1. TiTaCo2Si2 in Pmn21, +1.5% uniaxial strain along [001]: MACE-MPA-0 (machine-learned potential) volume 13 Å³ per atom
2. GaBAsSb in P3m1: PBEsol volume 19 Å³ per atom
3. Ag2CuSn in P3m1, at 8 GPa: LDA (VWN) density of states within about 0.4 eV of the Fermi level 0.334 states/eV per atom
4. WMoTe4 in P-6m2: rSCAN (remark: doubtful) hole mass (harmonic mean over directions) 0.540 m_e
5. Hf4S7Se in P3m1, -0.75% biaxial strain in the (0001) plane: PBE+D3(BJ) (remark: doubtful) static dielectric constant 32
6. ScCu2InO4 in P-3m1: r2SCAN+D3(BJ) (remark: doubtful) hole mass (harmonic mean over directions) 2.381 m_e
7. SnGe2SiO8 in Pm, -1.5% uniaxial strain along [010]: PBEsol volume 10 Å³ per atom
8. In3Ga2P5 in R3m: PBEsol lattice constant a 4.030 Å, lattice constant c 49.58 Å, density 4.563 g/cm³, mean distance to the nearest neighbour 2.438 Å, shortest distance from P to its first shell of neighbours 2.350 Å, longest distance from P to its first shell of neighbours 2.545 Å